Calculated properties

compound & system & theory & remark & result \\
\hline
OH-terminated α-cristobalite SiO$_{2}$(101) with 4.9 single Si-OH groups per nm² & band of the bend of CH bonded to two C (mixed with the rock of CH3 bonded to O; the 2nd highest in wavenumber of 7 such; 2 modes per cell) at the reacting site after the step O-H* + SiPh(OMe)3 → O-SiPh(OMe)2* + MeOH, cell covering 1.6 square nanometres & r²SCAN+rVV10 & the product may have lower forms & share of the named motion in the band 66 % \\
2H-AlN & Li substituting for Al paired with H at an interstitial site, most stable geometry for each charge state & HSE06 hybrid DFT & not checked against measurements & change in formation energy at a hydrostatic volume change of -1.5% (charge 0) 115 meV; change in formation energy at a hydrostatic volume change of +1.5% (charge 0) -120 meV; change in formation energy at -2% biaxial strain in the (001) plane (charge 0) 173 meV; change in formation energy at +2% biaxial strain in the (001) plane (charge 0) -232 meV; change in formation energy at -1% strain under uniaxial stress along [100] in the most favourable orientation (charge 0) 19 meV; change in formation energy at +1% strain under uniaxial stress along [100] in the most favourable orientation (charge 0) -60 meV \\